{"formula": "K2Ag2NpSe4", "sg": "C2/m", "xc": "r²SCAN+rVV10 shifted to the HSE06 gap", "RI (long-wavelength limit)": 2.51, "optical dielectric constant": 6.32, "refractive index at 589 nm": 2.85, "zero-frequency electronic birefringence Δn(0)": 0.269, "birefringence value (Δn) at λ = 589 nm": 0.485, "direct optical absorption onset E_onset at 1 μm⁻¹ [eV]": 1.67}
{"formula": "MnFe2Ti3(PO4)6", "sg": "P1", "xc": "r²SCAN+U shifted to the HSE06 gap", "RI (long-wavelength limit)": 1.84, "optical dielectric constant": 3.37, "refractive index at 589 nm": 1.91, "zero-frequency electronic birefringence Δn(0)": 0.033, "birefringence value (Δn) at λ = 589 nm": 0.043, "direct optical absorption onset E_onset at 1 μm⁻¹ [eV]": 2.46}
{"formula": "Cs2PbBrCl3", "sg": "I4mm", "xc": "r²SCAN+rVV10 shifted to the HSE06 gap", "RI (long-wavelength limit)": 1.81, "optical dielectric constant": 3.27, "refractive index at 589 nm": 1.87, "zero-frequency electronic birefringence Δn(0)": 0.011, "birefringence value (Δn) at λ = 589 nm": 0.033, "ν_d": 15}
{"formula": "Ba3WO6", "sg": "Fm-3m", "xc": "r²SCAN shifted to the HSE06 gap", "RI (long-wavelength limit)": 2.03, "optical dielectric constant": 4.11, "refractive index at 589 nm": 2.08, "ν_d": 27, "direct optical absorption onset E_onset at 1 μm⁻¹ [eV]": 4.41, "computed blueshift of the absorption onset from the bandgap [eV]": 0.32}
{"formula": "CdBeTe2", "sg": "I-42d", "xc": "r²SCAN+rVV10 shifted to the HSE06 gap", "RI (long-wavelength limit)": 2.68, "optical dielectric constant": 7.20, "refractive index at 589 nm": 2.92, "zero-frequency electronic birefringence Δn(0)": 0.082, "birefringence value (Δn) at λ = 589 nm": 0.105, "direct optical absorption onset E_onset at 1 μm⁻¹ [eV]": 2.81}
{"formula": "Ca2CrWO6", "sg": "P-1", "xc": "r²SCAN+U shifted to the HSE06 gap", "RI (long-wavelength limit)": 2.36, "optical dielectric constant": 5.58, "refractive index at 589 nm": 2.17, "zero-frequency electronic birefringence Δn(0)": 0.085, "birefringence value (Δn) at λ = 589 nm": 0.431, "direct optical absorption onset E_onset at 1 μm⁻¹ [eV]": 1.41}
{"formula": "C14H18Br2N2Pd", "sg": "P-1", "xc": "r²SCAN+rVV10 shifted to the HSE06 gap", "RI (long-wavelength limit)": 1.82, "optical dielectric constant": 3.31, "refractive index at 589 nm": 1.86, "zero-frequency electronic birefringence Δn(0)": 0.146, "birefringence value (Δn) at λ = 589 nm": 0.152, "ν_d": 25}
{"formula": "BaPdV2O8", "sg": "P-3", "xc": "r²SCAN shifted to the HSE06 gap", "RI (long-wavelength limit)": 2.22, "optical dielectric constant": 4.95, "refractive index at 589 nm": 2.34, "zero-frequency electronic birefringence Δn(0)": 0.022, "birefringence value (Δn) at λ = 589 nm": 0.056, "ν_d": 13}